According to HSE06 + spin-orbit coupling, a Zn0.75Mg0.25Se0.75Te0.25/InSb0.0625P0.9375 heterostructure, strained to InSb0.0625P0.9375 (110) (remark: this method failed a lab check: barrier for electrons) has an electron barrier from the first layer into the second of -0.472 eV.